Computed values

## Sn3GeC10 [R3m]
r2SCAN results
density: 5.807 g/cm³
mean distance to the nearest neighbour: 1.697 Å
lattice constant a: 3.162 Å
lattice constant c: 54.38 Å
mean distance from the C site to its 4 nearest neighbours: 1.870 Å

## InBN2 [R3m]
PBEsol results
density: 6.124 g/cm³
mean distance to the nearest neighbour: 1.701 Å
lattice constant a: 3.050 Å
lattice constant c: 15.52 Å
mean distance from the In site to its 4 nearest neighbours: 2.078 Å

## rhombohedral Fe2Se3 [R-3]
PBEsol results
density: 7.214 g/cm³
mean distance to the nearest neighbour: 2.358 Å
lattice constant a: 6.062 Å
lattice constant c: 15.13 Å
mean distance from the Fe site to its 6 nearest neighbours: 2.389 Å

## orthorhombic ordered Zn0.75Mg0.25S [Cmmm]
HSE06 results
density: 4.350 g/cm³
mean distance to the nearest neighbour: 2.539 Å
lattice constant a: 7.219 Å
lattice constant b: 10.20 Å
lattice constant c: 3.614 Å
mean distance from the Zn site to its 6 nearest neighbours: 2.546 Å

## tetragonal NbRu4Al3 [P4/mmm]
r2SCAN results
density: 8.629 g/cm³
mean distance to the nearest neighbour: 2.614 Å
lattice constant a: 4.287 Å
lattice constant c: 6.052 Å
mean distance from the Nb site to its 8 nearest neighbours: 2.644 Å

## trigonal ordered HfSe1.75Te0.25 [P3m1]
r2SCAN+D3(BJ) results
density: 7.457 g/cm³
mean distance to the nearest neighbour: 2.684 Å
lattice constant a: 3.774 Å
lattice constant c: 25.17 Å
mean distance from the Hf site to its 6 nearest neighbours: 2.694 Å

## trigonal ordered Ga0.875Al0.125S [P3m1]
r2SCAN+D3(BJ) results
density: 3.716 g/cm³
mean distance to the nearest neighbour: 2.323 Å
lattice constant a: 3.576 Å
lattice constant c: 31.13 Å
mean distance from the S site to its 3 nearest neighbours: 2.323 Å

## CoAlNO [Pmc21]
HSE06 results
remark: not the ground state
density: 4.363 g/cm³
mean distance to the nearest neighbour: 1.868 Å
lattice constant a: 3.163 Å
lattice constant b: 5.587 Å
lattice constant c: 4.994 Å
mean distance from the Co site to its 4 nearest neighbours: 2.041 Å

## orthorhombic Cs2CdSi [Cmcm]
PBEsol results
density: 4.357 g/cm³
mean distance to the nearest neighbour: 3.195 Å
lattice constant a: 11.43 Å
lattice constant b: 8.229 Å
lattice constant c: 6.588 Å
mean distance from the Cd site to its 2 nearest neighbours: 2.536 Å

## orthorhombic ordered Mg0.25Hg0.75S0.25Te0.75 [Pmm2]
PBEsol results
density: 6.889 g/cm³
mean distance to the nearest neighbour: 2.670 Å
lattice constant a: 4.476 Å
lattice constant b: 8.923 Å
lattice constant c: 6.281 Å
mean distance from the Mg site to its 4 nearest neighbours: 2.655 Å

## tetragonal Zr3Ni2Cu [P4/mmm]
r2SCAN results
density: 7.581 g/cm³
mean distance to the nearest neighbour: 2.775 Å
lattice constant a: 3.234 Å
lattice constant c: 9.519 Å
mean distance from the Ni site to its 14 nearest neighbours: 2.956 Å

## monoclinic LaTlInSbSe4 [P2/m]
r2SCAN results
density: 6.112 g/cm³
mean distance to the nearest neighbour: 3.021 Å
lattice constant a: 7.465 Å
lattice constant b: 4.282 Å
lattice constant c: 8.002 Å
β of the conventional cell: 107.9 °